| compound | space group | theory | remark | result | observed |
|---|---|---|---|---|---|
| CsAl(SeO4)2 | P-3 | DFT-r2SCAN | - | field gradient Vzz (Cs) 5.56 ×10²¹ V/m²; field gradient's asymmetry (Cs) 0.00; quadrupole coupling size (Cs) 0.461 MHz; highest NQR line (Cs) 0.099 MHz; field gradient Vzz (Al) -0.025 ×10²¹ V/m²; field gradient's asymmetry (Al) 0.00 | - |
| Ni2AlSi | P21 | DFT-r2SCAN | - | reflectance (450 nm) 53 %; reflectance (550 nm) 53 %; reflectance (633 nm) 51 %; reflectance (650 nm) 51 % | - |
| Ba2GeSbTe5 | Cmc21 | r2SCAN+rVV10 | - | states at the Fermi level per eV per atom of its element (Te 5p) 0.081 | - |
| LaCuGa5 | P4/mmm | DFT-r2SCAN | - | volume 19.4 Å³/atom | - |
| MoP2O7 | P21/c | r2SCAN+U shifted to the HSE06 gap | - | refractive index at 589 nm (at 24° from a) 1.84; refractive index at 589 nm (along b) 2.02; refractive index at 589 nm (at 44° from c) 2.15 | - |
| Y10Sn3Sb3 | P-62m | DFT-r2SCAN | - | interband ε2 (3 eV) 12; interband ε2 (5 eV) 9.5 | - |
| ScZr12Zn3 | P4/mmm | DFT-r2SCAN | - | permittivity at 633 nm (ε1) -7.1; permittivity at 633 nm (ε2) 21 | - |
| CoNi14In | Amm2 | DFT-r2SCAN | - | volume 11.1 Å³/atom | - |
| Sr4Cu3Mn2O4S4 | Ibam | DFT-r2SCAN | - | electrons per atom (filled shells, S 3p) 5.2; band centre from the Fermi level (filled shells, S 3p) -3.95 eV | - |
| Y4InSe3 | I4/mmm | r2SCAN+rVV10 | - | volume 25.2 Å³/atom | - |
| LaIrGeN | P4/nmm | DFT-r2SCAN | metallic, and in good metals electrons carry most of the heat | bulk over shear modulus 2.06; longitudinal sound speed 5.11 km/s; transverse sound speed 2.78 km/s; mean sound speed 3.10 km/s; Debye temperature 355 K; minimum lattice thermal conductivity 0.88 W/(m K) | - |
| Ba2AgGaS4 | P21/c | DFT-HSE06 | - | calculated least direct gap 2.97 eV; calculated band gap with spin-orbit coupling 2.96 eV | - |
| NiPt3B2 | C2/m | DFT-r2SCAN | - | mean Bader charge (Ni) 0.26 e; mean Bader charge (Pt) -0.29 e; mean Bader charge (B) 0.31 e | - |
| BaRhIrGa2 | P4/nmm | DFT-r2SCAN | - | mean Bader charge (Ba) 1.26 e; mean Bader charge (Rh) -0.73 e; mean Bader charge (Ir) -1.32 e; mean Bader charge (Ga) 0.40 e | - |
| YNiGa2 | Cmmm | DFT-r2SCAN | - | states at the Fermi level 0.45 per eV per atom | - |
| Zr4MnNi | I422 | DFT-r2SCAN | - | plasma frequency 2.11 eV; rms Fermi velocity 1.62 ×10⁵ m/s; resistivity times mean free path 19.6 ×10⁻¹⁶ Ω m²; lowest plasma frequency 1.93 eV; highest plasma frequency 2.19 eV; resistivity times mean free path along best axis 18.3 ×10⁻¹⁶ Ω m² | - |
| Gd2TiO5 | Pnma | DFT-r2SCAN | - | calculated least direct gap 3.48 eV | - |
| YInTe2 | Pmmn | r2SCAN+rVV10 | - | electrons per atom (filled shells, Y 4d) 1.9; electrons per atom (filled shells, In 5s) 1.9; band centre from the valence band top (filled shells, In 5s) -3.78 eV; electrons per atom (filled shells, In 5p) 1.2; electrons per atom (filled shells, Te 5s) 1.7; band centre from the valence band top (filled shells, Te 5s) -11.59 eV | - |
| Ba8AuN2 | C2/m | r2SCAN+rVV10 | metallic, and in good metals electrons carry most of the heat | bulk over shear modulus 2.27; longitudinal sound speed 1.80 km/s; transverse sound speed 0.95 km/s; mean sound speed 1.06 km/s; Debye temperature 85 K; minimum lattice thermal conductivity 0.15 W/(m K) | - |
| LaSiBO5 stillwellite | P3121 | DFT-r2SCAN | - | distance to the next valence band 0.60 eV | - |
| La3Rh7P2 | Cmmm | DFT-r2SCAN | - | bulk modulus 146 GPa | - |
| Li2USnCl8 | P-1 | r2SCAN+U | - | electrons per atom (filled shells, U 6d) 2.1; electrons per atom (filled shells, U 5f) 2.7; band centre from the valence band top (filled shells, U 5f) -1.02 eV; electrons per atom (filled shells, Sn 5s) 2.0; band centre from the valence band top (filled shells, Sn 5s) -4.47 eV; electrons per atom (filled shells, Sn 5p) 1.2 | - |
| ordered Cs0.5Rb0.5GdO2 | P-6m2 | DFT-r2SCAN | - | electron density of states mass 1.6 m_e; effective density of conduction states at 300 K 5e+19 per cm³; distance to the next conduction band of its spin 0.04 eV; hole mass 6.9 m_e; hole density of states mass 12 m_e; effective density of valence states at 300 K 1.1e+21 per cm³ | - |
| Y2Co3Ga | P63/mmc | DFT-r2SCAN | - | permittivity at 633 nm (ε1) -2.9; permittivity at 633 nm (ε2) 23 | - |
| Ag2CdSnS4 | Pmn21 | r2SCAN+rVV10 | - | shear modulus 12.8 GPa; Young's modulus 35.8 GPa; Poisson ratio 0.40; density 4.94 g/cm³; hydrostatic bulk modulus 58.4 GPa; universal anisotropy index 0.43 | Ag2CdSnS4 (orthorhombic, Cmc21): density 4.9521 g/cm³ (X-ray density) |
| Zr2GeC MAX phase | P63/mmc | DFT-r2SCAN | - | volume 16.6 Å³/atom | - |
| Fe5Co | C2/m | DFT-r2SCAN | - | magnetic moment 2.51 μB/atom | - |
| TiP2O7 | P21 | DFT-HSE06 | - | calculated least direct gap 4.73 eV; calculated band gap with spin-orbit coupling 4.63 eV | - |
| Er-124 (Ba2ErCu4O8) | - | DFT-r2SCAN | - | net moment without 4f moments 0.00 μB per formula unit | - |
| MgMn6Nb4O18 | P3 | r2SCAN+U | - | hole mass (in the ab plane) 5.3 m_e | - |
| C9H14N2O4Pt | P-1 | r2SCAN+rVV10 | - | calculated least direct gap with spin-orbit coupling 3.16 eV | - |
| In5Bi2 | C2/m | r2SCAN+rVV10 | - | mean Bader basin volume (In) 26.1 Å³; mean Bader basin volume (Bi) 33.4 Å³ | - |